When Ge₂BiSbTe₅ in Cm, #8 is calculated with WC (remark: doubtful: it includes the strain energy of another functional's geometry), the enthalpy of mixing ΔH_mix from the Cm end members Ge₂Sb₂Te₅ and Ge₂Bi₂Te₅ is 0.714 meV per atom.